Calculated properties

Within r2SCAN meta-GGA, a Ga atom (bonded to 4 O; 3.74 Å from the defect) at interstitial H (charge -1; as H on metal; nearest metals Zn at 1.6 Å, Ga at 2.4 Å, Zn at 2.8 Å, Zn at 2.9 Å and Zn at 3.0 Å) in amorphous In-Ga-Zn-O (In:Ga:Zn = 1:3:6) (remark: not checked against measurements; a learned potential made the glass; usually not the lowest form at this charge; without the cell's charged background, about 0.2 eV higher per unit of positive charge; with the core hole its sign may differ) is found to have an initial-state Ga 1s binding-energy shift (relative to its element's mean in the defect-free film) of 0.17 eV and an initial-state Ga 1s binding-energy shift (relative to the same atom without the defect) of 0.04 eV. Within r2SCAN meta-GGA, a Ga atom (bonded to 4 O; 2.39 Å from the defect) at interstitial H (charge -1; as a hydroxyl; nearest metals Ga at 2.3 Å, Ga at 2.4 Å, Ga at 2.7 Å, Zn at 2.7 Å and Zn at 2.7 Å) in amorphous InGaZnO4 (remark: not checked against measurements; a learned potential made the glass; the structure isn't a minimum in HSE06; it may ionize in a larger cell; metals trap two of the electrons, and in HSE06 such forms are almost never as stable as charge +1; includes a lasting rearrangement of the glass; without the cell's charged background, about 0.2 eV higher per unit of positive charge; with the core hole its sign may differ) is found to have an initial-state Ga 1s binding-energy shift (relative to its element's mean in the defect-free film) of 0.45 eV and an initial-state Ga 1s binding-energy shift (relative to the same atom without the defect) of 0.29 eV. Within r2SCAN meta-GGA, a Ga atom (bonded to 4 O; 2.93 Å from the defect) at an O vacancy (charge 0; the missing O was bonded to 1 In, 1 Ga and 1 Zn; nearest metals In at 1.1 Å, Zn at 1.8 Å, Ga at 2.9 Å, Zn at 3.1 Å and Zn at 3.3 Å) in amorphous In-Ga-Zn-O (In:Ga:Zn = 1:1:4) (remark: not checked against measurements; a learned potential made the glass; with the core hole its sign may differ) is found to have an initial-state Ga 1s binding-energy shift (relative to its element's mean in the defect-free film) of 0.22 eV and an initial-state Ga 1s binding-energy shift (relative to the same atom without the defect) of 0.30 eV. A Ga atom (bonded to 4 O; 2.84 Å from the defect) at an O vacancy holding two H (charge 0; as two H on metals; the missing O was bonded to 2 In and 1 Zn; nearest metals In at 2.0 Å, Zn at 2.3 Å, In at 2.4 Å, Ga at 2.8 Å and Ga at 3.4 Å) in amorphous In-Ga-Zn-O (In:Ga:Zn = 3:2:1) was studied in r2SCAN meta-GGA (remark: not checked against measurements; a learned potential made the glass; with the core hole its sign may differ), where its initial-state Ga 1s binding-energy shift (relative to its element's mean in the defect-free film) equals 0.31 eV and its initial-state Ga 1s binding-energy shift (relative to the same atom without the defect) equals 0.15 eV. A Ga atom (bonded to 5 O; to 4 O without the defect; 2.43 Å from the defect) at interstitial H (charge -1; as a hydroxyl; nearest metals Ga at 2.4 Å, In at 2.5 Å, Ga at 3.0 Å, In at 3.3 Å and Ga at 3.3 Å) in amorphous In-Ga-Zn-O (In:Ga:Zn = 1:2:1) was studied in r2SCAN meta-GGA (remark: not checked against measurements; a learned potential made the glass; metals trap two of the electrons, and in HSE06 such forms are almost never as stable as charge +1; includes a lasting rearrangement of the glass; without the cell's charged background, about 0.2 eV higher per unit of positive charge; with the core hole its sign may differ), where its initial-state Ga 1s binding-energy shift (relative to its element's mean in the defect-free film) equals 0.26 eV and its initial-state Ga 1s binding-energy shift (relative to the same atom without the defect) equals -0.04 eV. A Ga atom (neighbours O at 1.94, 1.95, 1.95 and 1.98 Å; H at 1.66 Å; nearest metal In at 2.96 Å; 1.66 Å from the defect) at an O vacancy holding two H (charge 0; as two H on metals; the missing O was bonded to 2 In and 2 Ga; nearest metals Ga at 2.1 Å, In at 2.1 Å, Ga at 2.2 Å, In at 2.5 Å and Ga at 3.3 Å) in amorphous indium gallium oxide with an atomic In:Ga ratio of 3:1 was studied in r2SCAN meta-GGA (remark: not checked against measurements; a learned potential made the glass; with the core hole its sign may differ), where its initial-state Ga 1s binding-energy shift (relative to its element's mean in the defect-free film) equals 0.02 eV and its initial-state Ga 1s binding-energy shift (relative to the same atom without the defect) equals 0.11 eV. A Ga atom (bonded to 4 O; 3.92 Å from the defect) at an O vacancy (charge 0; the missing O was bonded to 3 In; nearest metals In at 1.6 Å, In at 2.0 Å, In at 2.2 Å, Ga at 3.0 Å and Zn at 3.2 Å) in amorphous In-Ga-Zn-O (In:Ga:Zn = 4:2:3) was studied in r2SCAN meta-GGA (remark: not checked against measurements; a learned potential made the glass; with the core hole its sign may differ), where its initial-state Ga 1s binding-energy shift (relative to its element's mean in the defect-free film) equals 0.26 eV and its initial-state Ga 1s binding-energy shift (relative to the same atom without the defect) equals 0.15 eV. A Ga atom (bonded to 4 O; 2.78 Å from the defect) at interstitial H (charge -1; as H on metal; nearest metals In at 1.8 Å, In at 2.0 Å, Ga at 2.8 Å, In at 3.1 Å and Zn at 3.2 Å) in amorphous In-Ga-Zn-O (In:Ga:Zn = 2:2:1) was studied in r2SCAN meta-GGA (remark: not checked against measurements; a learned potential made the glass; usually not the lowest form at this charge; without the cell's charged background, about 0.2 eV higher per unit of positive charge; with the core hole its sign may differ), where its initial-state Ga 1s binding-energy shift (relative to its element's mean in the defect-free film) equals 0.52 eV and its initial-state Ga 1s binding-energy shift (relative to the same atom without the defect) equals 0.06 eV. A Ga atom (bonded to 4 O; 3.77 Å from the defect) at interstitial H (charge -1; as H on metal; nearest metals Zn at 1.6 Å, Zn at 1.7 Å, Zn at 2.4 Å, Zn at 2.8 Å and Ga at 3.5 Å) in amorphous gallium zinc oxide with an atomic Ga:Zn ratio of 2:1 was studied in r2SCAN meta-GGA (remark: not checked against measurements; a learned potential made the glass; usually not the lowest form at this charge; includes a lasting rearrangement of the glass; without the cell's charged background, about 0.2 eV higher per unit of positive charge; with the core hole its sign may differ), where its initial-state Ga 1s binding-energy shift (relative to its element's mean in the defect-free film) equals -0.37 eV and its initial-state Ga 1s binding-energy shift (relative to the same atom without the defect) equals -0.04 eV. A Ga atom (bonded to 5 O; 3.54 Å from the defect) at interstitial H (charge +1; as a hydroxyl; nearest metals Ga at 2.2 Å, Ga at 2.3 Å, Ga at 2.6 Å, Ga at 2.9 Å and Ga at 2.9 Å) in Ga$_2$O$_3$ in the amorphous state was studied in r2SCAN meta-GGA (remark: not checked against measurements; a learned potential made the glass; includes a lasting rearrangement of the glass; without the cell's charged background, about 0.2 eV higher per unit of positive charge; with the core hole its sign may differ), where its initial-state Ga 1s binding-energy shift (relative to its element's mean in the defect-free film) equals 0.02 eV and its initial-state Ga 1s binding-energy shift (relative to the same atom without the defect) equals -0.04 eV. A Ga atom (bonded to 4 O; to 5 O without the defect; 2.20 Å from the defect) at an O vacancy (charge +2; the missing O was bonded to 1 In and 3 Ga; nearest metals In at 2.0 Å, Ga at 2.2 Å, Ga at 2.4 Å, Ga at 2.8 Å and Ga at 3.3 Å) in amorphous In-Ga oxide (In:Ga = 1:5) was studied in r2SCAN meta-GGA (remark: not checked against measurements; a learned potential made the glass; includes a lasting rearrangement of the glass; without the cell's charged background, about 0.2 eV higher per unit of positive charge; with the core hole its sign may differ), where its initial-state Ga 1s binding-energy shift (relative to its element's mean in the defect-free film) equals 0.35 eV and its initial-state Ga 1s binding-energy shift (relative to the same atom without the defect) equals 0.21 eV. A Ga atom (bonded to 4 O; 3.32 Å from the defect) at an O vacancy holding one H (charge -1; as H on metal; the missing O was bonded to 3 Ga; nearest metals Ga at 1.5 Å, Ga at 1.7 Å, Ga at 1.9 Å, Ga at 3.3 Å and Ga at 3.5 Å) in amorphous gallium zinc oxide with an atomic Ga:Zn ratio of 5:1 was studied in r2SCAN meta-GGA (remark: not checked against measurements; a learned potential made the glass; metals trap two of the electrons, and in HSE06 such forms are almost never as stable as charge +1; without the cell's charged background, about 0.2 eV higher per unit of positive charge; with the core hole its sign may differ), where its initial-state Ga 1s binding-energy shift (relative to its element's mean in the defect-free film) equals -0.14 eV and its initial-state Ga 1s binding-energy shift (relative to the same atom without the defect) equals -0.29 eV. A Ga atom (bonded to 5 O; 3.82 Å from the defect) at an O vacancy holding one H (charge -1; as H on metal; the missing O was bonded to 1 In and 2 Ga; nearest metals Ga at 1.9 Å, Ga at 2.1 Å, In at 2.2 Å, In at 3.5 Å and Ga at 3.7 Å) in amorphous In-Ga oxide (In:Ga = 1:1) was studied in r2SCAN meta-GGA (remark: not checked against measurements; a learned potential made the glass; metals trap two of the electrons, and in HSE06 such forms are almost never as stable as charge +1; without the cell's charged background, about 0.2 eV higher per unit of positive charge; with the core hole its sign may differ), where its initial-state Ga 1s binding-energy shift (relative to its element's mean in the defect-free film) equals -0.49 eV and its initial-state Ga 1s binding-energy shift (relative to the same atom without the defect) equals -0.31 eV. A Ga atom (neighbours O at 1.87, 1.88 and 1.92 Å; H at 1.54 Å; nearest metal In at 2.93 Å; 1.54 Å from the defect) at an O vacancy holding two H (charge 0; as two H on metals; the missing O was bonded to 1 In and 2 Ga; nearest metals Ga at 1.9 Å, In at 2.4 Å, In at 3.1 Å, Ga at 3.3 Å and Ga at 3.4 Å) in amorphous indium gallium oxide with an atomic In:Ga ratio of 1:2 was studied in r2SCAN meta-GGA (remark: not checked against measurements; a learned potential made the glass; includes a lasting rearrangement of the glass; with the core hole its sign may differ), where its initial-state Ga 1s binding-energy shift (relative to its element's mean in the defect-free film) equals -0.23 eV and its initial-state Ga 1s binding-energy shift (relative to the same atom without the defect) equals -0.09 eV. Within r2SCAN meta-GGA, a Ga atom (bonded to 4 O; to 5 O without the defect; 2.36 Å from the defect) at an O vacancy (charge +2; the missing O was bonded to 2 In, 1 Ga and 1 Zn; nearest metals Zn at 2.0 Å, Ga at 2.4 Å, In at 2.4 Å, In at 2.4 Å and Zn at 3.2 Å) in amorphous In-Ga-Zn-O (In:Ga:Zn = 2:1:2) (remark: not checked against measurements; a learned potential made the glass; includes a lasting rearrangement of the glass; without the cell's charged background, about 0.2 eV higher per unit of positive charge; with the core hole its sign may differ) is found to have an initial-state Ga 1s binding-energy shift (relative to its element's mean in the defect-free film) of 0.14 eV and an initial-state Ga 1s binding-energy shift (relative to the same atom without the defect) of 0.29 eV. Within r2SCAN meta-GGA, a Ga atom (bonded to 4 O; 3.09 Å from the defect) at an O vacancy holding one H (charge -1; as H on metal; the missing O was bonded to 1 In, 1 Ga and 1 Zn; nearest metals Zn at 1.5 Å, Ga at 1.6 Å, In at 2.4 Å, Ga at 3.1 Å and Zn at 3.3 Å) in amorphous In-Ga-Zn oxide (In:Ga:Zn = 1:3:2) (remark: not checked against measurements; a learned potential made the glass; the structure isn't a minimum in HSE06; metals trap two of the electrons, and in HSE06 such forms are almost never as stable as charge +1; without the cell's charged background, about 0.2 eV higher per unit of positive charge; with the core hole its sign may differ) is found to have an initial-state Ga 1s binding-energy shift (relative to its element's mean in the defect-free film) of 0.27 eV and an initial-state Ga 1s binding-energy shift (relative to the same atom without the defect) of 0.10 eV. A Ga atom (neighbours O at 1.84, 1.84, 1.86 and 1.87 Å; nearest metal Ga at 2.91 Å; 2.25 Å from the defect) at an O vacancy (charge +2; the missing O was bonded to 1 In and 2 Ga; nearest metals Ga at 2.2 Å, In at 2.3 Å, Ga at 2.4 Å, Ga at 3.4 Å and Zn at 3.5 Å) in amorphous In-Ga-Zn-O (In:Ga:Zn = 2:3:1) was studied in r2SCAN meta-GGA (remark: not checked against measurements; a learned potential made the glass; without the cell's charged background, about 0.2 eV higher per unit of positive charge; with the core hole its sign may differ), where its initial-state Ga 1s binding-energy shift (relative to its element's mean in the defect-free film) equals 0.29 eV and its initial-state Ga 1s binding-energy shift (relative to the same atom without the defect) equals 0.76 eV. A Ga atom (bonded to 4 O; 2.37 Å from the defect) at an O vacancy holding two H (charge +2; as one H on metal and a hydroxyl; the missing O was bonded to 2 In, 1 Ga and 1 Zn; nearest metals In at 1.6 Å, Ga at 2.4 Å, In at 2.5 Å, Zn at 2.8 Å and In at 3.7 Å) in amorphous In-Ga-Zn oxide (In:Ga:Zn = 4:1:1) was studied in r2SCAN meta-GGA (remark: not checked against measurements; a learned potential made the glass; without the cell's charged background, about 0.2 eV higher per unit of positive charge; with the core hole its sign may differ), where its initial-state Ga 1s binding-energy shift (relative to its element's mean in the defect-free film) equals 0.17 eV and its initial-state Ga 1s binding-energy shift (relative to the same atom without the defect) equals 0.36 eV. Within r2SCAN meta-GGA, a Ga atom (neighbours O at 1.85, 1.86, 1.86 and 1.90 Å; nearest metal Ga at 2.93 Å; 2.84 Å from the defect) at interstitial H (charge +1; as a hydroxyl; nearest metals Zn at 2.5 Å, Zn at 2.7 Å, Zn at 2.8 Å, Ga at 2.8 Å and Ga at 3.1 Å) in amorphous gallium zinc oxide with an atomic Ga:Zn ratio of 1:2 (remark: not checked against measurements; a learned potential made the glass; includes a lasting rearrangement of the glass; without the cell's charged background, about 0.2 eV higher per unit of positive charge; with the core hole its sign may differ) is found to have an initial-state Ga 1s binding-energy shift (relative to its element's mean in the defect-free film) of -0.05 eV and an initial-state Ga 1s binding-energy shift (relative to the same atom without the defect) of 0.30 eV. Within r2SCAN meta-GGA, a Ga atom (with a share of the trapped electrons; neighbours O at 1.92, 1.94 and 1.96 Å; nearest metal In at 2.74 Å; 1.7 Å from the defect) at an O vacancy holding one H (charge -1; as H on metal; the missing O was bonded to 1 In and 2 Ga; nearest metals Ga at 1.7 Å, In at 1.8 Å, Ga at 2.3 Å, Ga at 3.2 Å and Ga at 3.3 Å) in amorphous In-Ga-Zn-O (In:Ga:Zn = 1:4:1) (remark: not checked against measurements; a learned potential made the glass; metals trap two of the electrons, and in HSE06 such forms are almost never as stable as charge +1; without the cell's charged background, about 0.2 eV higher per unit of positive charge; with the core hole its sign may differ) is found to have an initial-state Ga 1s binding-energy shift (relative to its element's mean in the defect-free film) of 0.01 eV and an initial-state Ga 1s binding-energy shift (relative to the same atom without the defect) of -0.18 eV. A Ga atom (bonded to 5 O; 3.48 Å from the defect) at an O vacancy holding one H (charge +1; as H on metal; the missing O was bonded to 3 Ga; nearest metals Ga at 1.7 Å, Ga at 2.0 Å, Ga at 2.7 Å, Zn at 3.2 Å and Zn at 3.2 Å) in amorphous gallium zinc oxide with an atomic Ga:Zn ratio of 1:1 was studied in r2SCAN meta-GGA (remark: not checked against measurements; a learned potential made the glass; without the cell's charged background, about 0.2 eV higher per unit of positive charge; with the core hole its sign may differ), where its initial-state Ga 1s binding-energy shift (relative to its element's mean in the defect-free film) equals 0.23 eV and its initial-state Ga 1s binding-energy shift (relative to the same atom without the defect) equals -0.04 eV.